According to MACE-MPA-0 (machine-learned potential), magnetite (Fe3O4) (space group Fd-3m) (+1% uniaxial strain along [110]) has an energy relative to the unstrained cell of -5.348 meV/atom and a uniaxial stress, positive in tension of 0.675 GPa.
At the PET-OMat-S (machine-learned potential) level, NiPt4Co2Fe (space group #10) (remark: without LO-TO splitting) shows a highest zone-center phonon of 257 cm-1.
According to PET-OMat-S (machine-learned potential), A15 Ta3Au (space group Pm-3n) (-2% biaxial strain in the (111) plane) has an energy relative to the unstrained cell of 5.962 meV/atom and a mean in-plane stress, positive in tension of -2.909 GPa.
At the PET-OMat-S (machine-learned potential) level, Cs2Mg2Zn6As3P3 (space group C2) (C2 order with 67% unlike pairs) shows a formation energy of -0.4 eV/atom.
At the PET-OMat-S (machine-learned potential) level, Si7Ge2Sn5 (space group #160) (remark: without LO-TO splitting) shows a highest zone-center phonon of 447 cm-1.
At the r2SCAN level, scheelite-type MoCaO4 shows an electron effective mass of 2.73 m_e.
At the MACE-MPA-0 (machine-learned potential) level, Sc2CuInO4 (space group #187) shows a formation energy of -2.6 eV/atom.
At the r2SCAN level, TaK3SeTe3 (space group #8) (ordered Cm structure with 44% unlike-atom pairs) shows an electron effective mass of 1.00 m_e.
According to r2SCAN, PtRu2W (space group #38) has a density of 16.52 g/cm³, a mean distance to the nearest neighbour of 2.634 Å, a lattice constant a of 3.841 Å, a lattice constant b of 7.789 Å, a lattice constant c of 7.806 Å and a mean distance from the Ru site to its 12 nearest neighbours of 2.744 Å.
According to TM, Si2S3 (space group #162) (remark: doubtful: it includes the strain energy of another functional's geometry) has a formation energy of -0.4 eV/atom.
At the PBEsol level, Ni5Ir2Fe3 (space group #156) (-1.5% strain applied along the [0001] axis) shows a volume of 11 Å³/atom.
According to OFR2, Fe5Si (space group #189) ((0001) in-plane biaxial strain of +1%) has a magnetic moment of 0.8 μB/atom.
At the BEEF-vdW level, La2Mg (space group #139) (pressurized to 4.5 GPa) shows a volume of 30 Å³/atom.
At the r2SCAN level, LaGeNbO6 (space group #163) shows a shear modulus (Hill average) of 57.16 GPa, a Young's modulus (Hill average) of 152.4 GPa, an elastic constant C11 of 281.4 GPa, an elastic constant C12 of 140.8 GPa and an elastic constant C13 of 99.25 GPa.
According to rVV10, FeRu2Nb (space group #123) has an elastic constant C12 of 187.6 GPa, an elastic constant C13 of 154.8 GPa, an elastic constant C33 of 319.1 GPa, an elastic constant C44 of 90.08 GPa, a largest spin moment on one atom of 3.121 μB and a magnetocrystalline anisotropy (positive for an easy axis) of -0.088 meV/atom.
At the PET-OMAD-S (machine-learned potential) level, GaVSe2 (space group #166) shows an elastic constant C11 of 89.05 GPa, an elastic constant C12 of 31.75 GPa, an elastic constant C13 of 18.36 GPa, an elastic constant C33 of 98.39 GPa and an elastic constant C44 of -1.43 GPa.
At the HSE06 level, In2Ni5 (space group #66) ((001) plane strained biaxially by +3%, remaining dimensions unchanged) shows a computed band gap of 0.0 eV.
At the TASK level, LaZn2Si2 (space group #123) (cell parameters taken from Mg2LaSi2) shows a computed band gap of 0.0 eV.
According to PET-MAD-S 1.6 (machine-learned potential), CdMg5 (space group P-62m) has a formation energy of 0.0 eV/atom.
According to r2SCAN, RhRb5SeO2 (space group #123) (remark: doubtful) has a hole mass (harmonic mean over directions) of 3.640 m_e.
According to MACE-MPA-0 (machine-learned potential), V7Si (space group #139) has a volume of 13 Å³/atom.
At the PBEsol level, Cu2Cr (space group #62) (remark: not the ground state; doubtful) shows a density of states within about 0.4 eV of the Fermi level of 0.920 states/eV per atom.
According to BEEF-vdW, Mo4W3Ta2 (space group #164) has a formation energy of -0.1 eV/atom.
According to PBEsol, GaIn7N5As3 (space group #156) has a volume of 19 Å³/atom.